At the DFT (r2SCAN) level, a (0001) slab of Ga<sub>2</sub>Mo<sub>2</sub>C in P6<sub>3</sub>/mmc shows a surface energy γ of 1.85 J m-2.
At the DFT (r2SCAN) level, the (10-11) surface of Ni2ZnGe3 in R3m (no spin) shows a surface energy γ of 1.19 J m-2.
According to r²SCAN+rVV10, the (311) surface of zinc-blende AlAs in F-43m (remark: may be polar) has a surface energy γ of 1.26 J m-2.
According to DFT (r2SCAN), a (10-14) slab of Al<sub>7</sub>GaLa<sub>7</sub>TlO<sub>24</sub> in R3 has a surface energy γ of 1.47 J m-2.
At the DFT (r2SCAN) level, a (100) slab of Pt<sub>2</sub>RhNi in P4/mmm shows a surface energy γ of 2.17 J m-2.
According to r²SCAN+rVV10, the (0001) surface of AgPt2IrSe6 in P-31m has a surface energy γ of 0.38 J m-2.
According to DFT (r2SCAN), the (01-12) surface of delafossite CuInO2 in R-3m has a surface energy γ of 0.80 J m-2.
According to r²SCAN+rVV10, a (001) slab of AlIn<sub>2</sub>AuAs<sub>2</sub>Te<sub>2</sub> in P-4m2 has a surface energy γ of 0.13 J m-2.
At the DFT (r2SCAN) level, a (110) slab of Zn<sub>12</sub>Sr in Ima2 shows a surface energy γ of 0.93 J m-2.
According to DFT (r2SCAN), a (001) slab of Rh<sub>2</sub>LuB<sub>2</sub> in I4/mmm has a surface energy γ of 1.91 J m-2.
According to r²SCAN+rVV10, a (100) slab of skutterudite iridium triantimonide (alternative termination) (remark: may be polar) has a surface energy γ of 1.24 J m-2.
According to r²SCAN+rVV10, a (01-15) slab of Zn<sub>8</sub>Cd<sub>7</sub>GdGeTe<sub>7</sub>Se<sub>8</sub> in R3m has a surface energy γ of 0.54 J m-2.
At the DFT (r2SCAN) level, a (010) slab of CuLiSi<sub>2</sub>B<sub>12</sub> in Cc shows a surface energy γ of 1.97 J m-2.
At the r²SCAN+rVV10 level, a (001) slab of AlCu<sub>4</sub>MnBa<sub>4</sub> in P2<sub>1</sub>/m shows a surface energy γ of 0.35 J m-2.
According to DFT (r2SCAN), a (110) slab of WYN<sub>3</sub> in C2/c has a surface energy γ of 1.10 J m-2.
According to r²SCAN+rVV10, a (010) slab of Al<sub>7</sub>In<sub>3</sub>Sb<sub>10</sub> in Cm has a surface energy γ of 0.60 J m-2.
According to DFT (r2SCAN), the (001) surface of In36GaBi35O in Cm has a surface energy γ of 0.15 J m-2.
At the DFT (r2SCAN) level, the (021) surface of CsCuThSe3 in Cmcm shows a surface energy γ of 0.42 J m-2.
According to r²SCAN+rVV10, a (112) slab of Rb<sub>2</sub>GeCl<sub>4</sub> in Pnma has a surface energy γ of 0.27 J m-2.
At the DFT (r2SCAN) level, a (100) slab of PtNiMo<sub>2</sub> in Pmma (treated as non-magnetic) shows a surface energy γ of 2.51 J m-2.
According to r²SCAN+rVV10, a (10-13) slab of PtRbCs in P6<sub>3</sub>/mmc (remark: perhaps lowered by a distortion) has a surface energy γ of 0.38 J m-2.
According to DFT (r2SCAN), a (111) slab of ZnMo<sub>6</sub>P in Pm-3 has a surface energy γ of 2.76 J m-2.
At the DFT (r2SCAN) level, a (11-22) slab of AgKF<sub>2</sub> in P6<sub>3</sub>/mmc shows a surface energy γ of 0.29 J m-2.
At the r²SCAN+rVV10 level, a (23-2) slab of tetrachlorostannane (SnCl<sub>4</sub>) in P2<sub>1</sub>/c shows a surface energy γ of 0.10 J m-2.
At the r²SCAN+rVV10 level, a (100) slab of copper germanium telluride (Cu<sub>2</sub>GeTe<sub>3</sub>) in Cc shows a surface energy γ of 0.48 J m-2.
At the DFT (r2SCAN) level, a (21-30) slab of Ga<sub>2</sub>Fe<sub>6</sub>B in P-62m shows a surface energy γ of 2.03 J m-2.
At the r²SCAN+rVV10 level, a (102) slab of SnBeCu<sub>2</sub>Te<sub>4</sub> in I-4 (remark: may be polar) shows a surface energy γ of 0.56 J m-2.
According to DFT (r2SCAN), a (112) slab of AlGaO<sub>3</sub> in Pna2<sub>1</sub> has a surface energy γ of 1.65 J m-2.
At the DFT (r2SCAN) level, the (118) surface of YNiGa3Ge in I4mm (no spin) shows a surface energy γ of 1.05 J m-2.
At the DFT (r2SCAN) level, the (101) surface of CsSrBr3 in Pnma shows a surface energy γ of 0.20 J m-2.
According to DFT (r2SCAN), the (21-30) surface of YHfRe4 in P63mc has a surface energy γ of 2.71 J m-2.
According to r²SCAN+rVV10, a (001) slab of Ga<sub>13</sub>Co<sub>3</sub>Rb<sub>2</sub> in Pmma (treated as non-magnetic) has a surface energy γ of 0.44 J m-2.